DFT results

Calculations on the surface reaction cyclo[C(CH2CH3)(SiH3)CHCHCHCH](ads) → EtCp(ads) + SiH3(ads) on Ru/Si-terminated RuSi(110) (CsCl structure) with harmonic transition-state theory on RPBE//rev-vdW-DF2 (remark: it probably has a faster way to split) yield a log10 k_f(200 °C) in s⁻¹ of 5.6, a log10 k_f(300 °C) in s⁻¹ of 7.2, a log10 k_f(400 °C) in s⁻¹ of 8.3, a log10 of the backward rate constant in site⁻¹ s⁻¹ at 300 °C and unit coverages of 6.6 and a log10 of the reactive sticking coefficient at 300 °C of -7.5.
With HSE06 on r2SCAN geometries, we obtain for a Ga atom (neighbours O at 1.89, 1.89, 1.90, 1.95 and 2.14 Å; nearest metal Ga at 2.87 Å; 4.27 Å from the defect) at an O vacancy holding one H (charge 0; as H on metal; the missing O was bonded to 3 Ga; nearest metals Ga at 1.6 Å, Ga at 1.8 Å, Ga at 2.0 Å, Ga at 3.2 Å and Ga at 3.4 Å) in am-Ga2O3 (remark: not checked against measurements; a learned potential made the glass; this method's Ga and In couplings were 30 to 70% too small in two measured radicals; the isotropic part lacks core polarization; this form is never the stable one in HSE06) an isotropic hyperfine coupling a_iso of gallium-69 of 72.9 MHz, a smallest-magnitude principal value of the ⁶⁹Ga hyperfine tensor of 70.1 MHz, a ⁶⁹Ga HFC tensor principal value of intermediate magnitude of 70.3 MHz and a principal ⁶⁹Ga HFCC (largest in magnitude) of 78.3 MHz.
With r2SCAN+rVV10, we obtain for the reaction H2 → H* + H* on clean copper (110) surface (A = 1.08 nm² per cell) a H-H distance at the transition state, for a bond that the reaction breaks of 1.34 angstrom, a TS imaginary frequency (lower bound) of 1124 1/cm and a zero-point energy of the transition state less that of the separated reactants of 0.00 eV.
Calculations on the gas-phase dissociative electron attachment e⁻ + HfCl3(OMe) → HfCl2(OMe)⁻ + Cl with PBE0-D3(BJ)//ωB97X-D3(BJ) (remark: not checked against measurements) yield an E_th (thermochemical, 0 K) of 4.40 eV.
Calculations on the basal 30° Shockley partial in AlN (space group P63mc) (Burgers vector 1/3⟨1-100⟩, line along ⟨11-20⟩, glide plane (0001), core structure: Al core: glide set, with its core atoms paired along the line; N core: glide set, unreconstructed, dipole array with cores 14 Å apart) with r2SCAN (remark: not checked against measurements; the cell has little or no gap, so it may not be converged) yield a shortest Al-N bond length at the Al core of 1.83 angstrom, a length of the most extended aluminum–nitrogen bond at the aluminum core of 1.97 angstrom and an Al–Al bond distance in the Al core of 2.69 angstrom.
With r2SCAN+rVV10, we obtain for (Zn, Ti)-codoped w-GaN with Zn on 8.33% and Ti on 8.33% of cation sites ((0001) epitaxial film, +2% biaxial strain, alloy modeled by one Ga40Zn4Ti4N48 SQS) a CN_eff(N) of 3.9 and a mean bond length around N of 1.967 angstrom.
Calculations on the reaction Ru(tmm)(CO)3 → Ru(tmm)(CO)2* + CO (Ru(tmm)(CO)3 = tricarbonyl(trimethylenemethane)ruthenium) at a full inhibitor layer of aniline (bound by aniline + OH* → C6H6N* + H2O; 2.3 per nm²), less one molecule per cell, on hydroxylated monoclinic ZrO2(-111), with 4.5 bridging OH per nm² (1.33 nm² cell, gas at 10 Pa) with transition-state theory on rev-vdW-DF2//r2SCAN+rVV10 (remark: not checked against measurements; an unconfirmed saddle; with estimated vibrations) yield a log10 of the net rate per site in s⁻¹ at 150 °C, for this reaction in the absence of competing ones of -13.2, a log10 of the net rate per site in s⁻¹ at 250 °C, for this reaction in the absence of competing ones of -10.7 and a log10 of the net rate per site in s⁻¹ at 350 °C, for this reaction in the absence of competing ones of -9.0.
Calculations on the aqueous conversion of [Hf(C2H4NO2)2(OH)2(H2O)] (pentagonal bipyramidal, singlet, ligand bound by 2 amine N and 2 carboxyl O) to [Hf(C2H4NO2)(C2H5NO2)(OH)3(H2O)] (capped octahedral, singlet, ligand bound by 1 amine N and 2 carboxyl O, protonated at amine N) (balanced by liquid water; ligand, in any protonation state: glycinate) with ωB97M-V/SMD//B3LYP-D4 with no outer waters (remark: not checked against measurements) yield a ΔG° at 25 °C of 20.3 kJ/mol.
With RPBE//r2SCAN+rVV10, we obtain for the reaction Si(nPr)(OMe)3 → Si(nPr)(OMe)2* + OMe* (Si(nPr)(OMe)3 = trimethoxy(propyl)silane) on clean platinum (111) surface (A = 1.07 nm² per cell) (remark: not checked against measurements; its electronic state is in doubt) a ΔE, separated reactants → adsorbed products of 1.96 eV.
Calculations on V_O defect in amorphous Ga-Zn oxide, Ga/Zn = 1/5 (sample #2, 150 atoms) with r2SCAN + transition-state theory (remark: a learned potential made the glass; not checked against measurements) yield a common logarithm of the defect's diffusion coefficient in cm² s⁻¹, charge state +2, 100 °C of -24.6, a common logarithm of the defect's diffusion coefficient in cm² s⁻¹, charge state +2, 200 °C of -19.6, a common logarithm of the defect's diffusion coefficient in cm² s⁻¹, charge state +2, 300 °C of -16.4 and a common logarithm of the defect's diffusion coefficient in cm² s⁻¹, charge state +2, 400 °C of -14.1.
Calculations on the elementary step Mo(NH2)I3* → Mo(NH2)I2* + I* on β-Mo2N(001) (Mo/N termination) with harmonic transition-state theory on r2SCAN+rVV10//rev-vdW-DF2 (remark: the same calculation in rev-vdW-DF2 missed its lab check on barriers; the program warned about an electronic state; close to its periodic image, so may depend on the cell's size; may include the slab's own magnetism; further bonds break past the saddle) yield a log10 k_f(200 °C) in s⁻¹ of 13.0, a log10 k_f(300 °C) in s⁻¹ of 13.1 and a log10 k_f(400 °C) in s⁻¹ of 13.1.
Calculations on gaseous YH3 (name: yttrium trihydride) with ωB97M-V without VV10//ωB97X-D3(BJ) (remark: not checked against measurements) yield a static electronic polarizability (α_xx + α_yy + α_zz)/3 of 7.70 Å^3.
Calculations on the Σ43 (335)[1-10] symmetric tilt grain boundary in CsCl-type IrAl with r2SCAN yield a radius of the largest empty sphere, measured to the nearest atom center of 2.19 angstrom.
With harmonic transition-state theory on optB88-vdW//rev-vdW-DF2, we obtain for the reaction of adsorbed TaBr2 with adsorbed H to form adsorbed TaBr and HBr on the N-terminated (10-11) surface of ε-TaN (remark: the same calculation in rev-vdW-DF2 missed its lab check on barriers; only an estimate, as no saddle converged) a common logarithm of the rate constant of the forward reaction in s⁻¹ per site, at 200 °C and unit coverages of -18.6, a common logarithm of the rate constant of the forward reaction in s⁻¹ per site, at 300 °C and unit coverages of -12.9, a common logarithm of the rate constant of the forward reaction in s⁻¹ per site, at 400 °C and unit coverages of -8.9 and a log10 of the backward rate constant in site⁻¹ s⁻¹ at 300 °C and unit coverages of 6.7.
Calculations on the gas-phase dissociative electron attachment e⁻ + ZrCpH → ZrH + Cp⁻ with CCSD(T)//ωB97X-D3(BJ) (remark: not checked against measurements; a ground state's spin is unsure) yield an E_th (thermochemical, 0 K) of 3.14 eV.
With r2SCAN+rVV10, we obtain for layered hexagonal (held flat) ZnO with Mg on 66.7% of the cation sites (clamped to the wurtzite phase's (0001) plane at +1% biaxial strain, one quasi-random Mg32Zn16O48 cell) a CN_eff(Mg) of 4.2, a mean bond length around Mg of 1.949 angstrom, a CN_eff(Zn) of 3.8, a mean bond length around Zn of 1.938 angstrom, a CN_eff(O) of 4.0 and a mean bond length around O of 1.946 angstrom.
With r2SCAN, we obtain for Pca2₁ Hf0.5Zr0.5O2 with Y on 12.5% and W on 6.25% of the cation sites (0 GPa, Hf13Zr13Y4W2O64 quasirandom supercell, single configuration) (remark: not checked against measurements) a cell parameter a of 5.305 angstrom, a lattice parameter b of 5.084 angstrom and a c-axis lattice constant of 5.109 angstrom.
Calculations on a surface Rh atom (bonded to 9 Rh, and to C of the adsorbate; 0.1 Å above the adsorbate-free surface's top heavy atom) beside intact adsorbed HCHO on bare Rh(111) (coverage 1.01 per nm²) with PBEsol ΔSCF on r2SCAN+rVV10 geometries yield an E_B(Rh 3d5/2) (E_F = 0, calibrated to one experimental line) of 306.96 eV and a Rh 3d5/2 core-level shift with respect to the substrate line of -0.25 eV.
With LDA, we obtain for a parallel bilayer of H-MoTe2 in AbA AbA stacking (anion sites in capitals, lowest plane first, at a biaxial strain of +1%) (remark: not checked against measurements) an E − E(AbA BcB) of 94.81 meV per unit cell and a van der Waals gap (distance between facing atomic planes) of 4.192 angstrom.
Calculations on the aqueous cleavage of the Si-Si bond of Si(OH)3-SiH3 (a cluster model of silicon) by HF (6 further explicit waters, etchant at 1 mol/L, associative path) with ωB97M-V/SMD//B3LYP-D4 (remark: this method missed its lab check) yield an activation free energy at 25 °C (largest rise from the reactants or any earlier minimum) of 71.1 kJ/mol, a log10 of the Eyring rate constant per bond (s⁻¹) at 25 °C and 1 M etchant of 0.3 and a log_10 of the second-order transition-state theory rate constant per bond in M⁻¹ s⁻¹ (25 °C, dilute limit) of 0.3.
With DD-PBE0 on HSE06 geometries, we obtain for a complex of a C atom occupying a Si lattice site and an As atom occupying a Si lattice site (CSi–AsSi) in low quartz (SiO2) (charge state 0, total spin 1/2, approximate point group C1) (remark: this charge is never the stable one) a combined contribution of all arsenic atoms to the net spin magnetisation of 0.39 electrons, a combined contribution of all carbon atoms to the net spin magnetisation of 0.00 electrons, a combined contribution of all oxygen atoms to the net spin magnetisation of 0.60 electrons and a combined contribution of all silicon atoms to the net spin magnetisation of 0.01 electrons.
With PBE0-D3(BJ)/SMD//B3LYP-D4, we obtain for the aqueous cleavage of the Si-O bond of SiF3-OPO(OH)2 (a cluster model of phosphosilicate glass) by F⁻ (3 further explicit waters, etchant at 1 mol/L, associative path) (remark: this method missed its lab check) a Gibbs energy change ΔG for forming the prereaction complex from the separated reactants at 25 °C of -33.5 kJ/mol, a free energy of intermediate 1 (adduct) at 25 °C with respect to the separated reactants of -51.5 kJ/mol, a Gibbs free energy of the second transition state (H transfer) relative to the separated reactants at 25 °C of -39.7 kJ/mol, a ΔG(separated reactants → adduct Int2) at 25 °C of -58.7 kJ/mol, a third transition-state free energy at 25 °C for silicon–fluorine bond formation with hydrogen transfer, referenced to infinitely separated reactants of -39.2 kJ/mol and a Gibbs free energy change for forming the third intermediate (adduct) from the isolated reactants at 25 °C of -66.5 kJ/mol.
With PBEsol + Boltzmann transport, we obtain for AlB2-type NbB2 (remark: the same calculation in r2SCAN missed its lab check) an electron-phonon resistivity at 295 K along [100] of 8.45 micro-ohm cm, an electron-phonon resistivity at 295 K along [001] of 8.21 micro-ohm cm and a phonon-limited electrical resistivity at 295 K, averaged over directions of 8.37 micro-ohm cm.
Calculations on O-vacancy defect in a-In-Ga-Zn-O of metal composition In:Ga:Zn = 3:2:1 (atomic) (sample #6, 174 atoms) with DD-PBE0 + transition-state theory with r2SCAN prefactors (remark: a learned potential made the glass; not checked against measurements) yield a common logarithm of the defect's diffusion coefficient in cm² s⁻¹, charge state +2, 100 °C of -19.9, a common logarithm of the defect's diffusion coefficient in cm² s⁻¹, charge state +2, 200 °C of -15.5, a common logarithm of the defect's diffusion coefficient in cm² s⁻¹, charge state +2, 300 °C of -12.7 and a common logarithm of the defect's diffusion coefficient in cm² s⁻¹, charge state +2, 400 °C of -10.6.